Crystal, Space group, Functional, Result
MnGa2F6, No. 62, DFT-r2SCAN, energy of formation -2.6 eV per atom
magnesium orthovanadate (Mg3V2O8), No. 64, r²SCAN+rVV10, shear modulus 72 GPa; Young's modulus 180 GPa
Na2MgGeTe4, No. 121, DFT-r2SCAN, computed band gap 0.6 eV
CdGa2SnN4, No. 121, G0W0 with spin-orbit coupling, computed band gap 1.3 eV